First-principles data

Within DFT-r2SCAN, a 2D form of Mn<sub>2</sub>NiO<sub>8</sub> [P-3, No. 147] (2 layers) is found to have an electron affinity χ of 7.11 eV.
Within DFT-PBEsol, the AgBO<sub>2</sub> (001) surface [C2/c, No. 15] (3.8 Å film) is found to have an electron affinity χ of 3.55 eV.
Within DFT (LDA), the Y<sub>3</sub>Sc<sub>2</sub>InN<sub>6</sub> (100) surface [C2/m, No. 12] (15.0 Å film) is found to have an electron affinity χ of 3.28 eV.
A 2D form of Sb<sub>4</sub>S<sub>3</sub>Te<sub>3</sub> [P2/m, No. 10] (1 layer) was studied in rMS-RPBEl, where its electron affinity χ equals 4.76 eV.
Within DFT-r2SCAN, the Tl<sub>4</sub>InI<sub>5</sub> (010) surface [Immm, No. 71] (3.4 Å film) is found to have an electron affinity χ of 2.47 eV.
Within DFT-PBEsol, the RbKCdO<sub>2</sub> (110) surface [I4mm, No. 107] (8.5 Å film) is found to have an electron affinity χ of 2.17 eV.
Within AM05, a (100)-oriented surface of Mn2CrSrF8 [Cmmm] (film 7.0 angstroms in thickness) (remark: not the ground state) is found to have an electron affinity χ of 3.10 eV.
Within vdW-DF, the BaTiO<sub>3</sub> (001) surface [P2<sub>1</sub>/m, No. 11] (18.9 Å film) is found to have an electron affinity χ of 1.13 eV. Measurements on BaTiO3 (P4mm) find an electron affinity of 3.82 eV.
the Rb<sub>2</sub>NiH<sub>4</sub> (100) surface [I4/mmm, No. 139] (8.8 Å film) was studied in DFT-r2SCAN, where its electron affinity χ equals 1.78 eV.
the InAlPAs (010) surface [Cm, No. 8] (6.1 Å film) was studied in DFT-r2SCAN, where its electron affinity χ equals 4.71 eV.
the BaHfSe<sub>3</sub> (010) surface [Cmcm, No. 63] (10.7 Å film) was studied in DFT-PBEsol, where its electron affinity χ equals 4.21 eV.
the Ba<sub>2</sub>Ir<sub>3</sub>O<sub>8</sub> (110) surface [C2/m, No. 12] (11.1 Å film) was studied in DFT-HSE06, where its electron affinity χ equals 3.34 eV.
Within HISS+SOC, the β-RbSiH<sub>3</sub> (010) surface (13.4 Å film) is found to have an electron affinity χ of 1.23 eV.
The (100) surface of MgBeSn2As4 [I-4] (14.4 Å film) was studied in DFT-PBEsol, where its electron affinity χ equals 3.83 eV.
A 2D form of Hf<sub>2</sub>ZrS<sub>4</sub>Se<sub>2</sub> [C2, No. 5] (1 layer) was studied in HSE06+D3, where its electron affinity χ equals 4.94 eV.
A sheet of SbAsTe3 [Pnma] (3 layers) was studied in DFT (LDA), where its electron affinity χ equals 4.42 eV.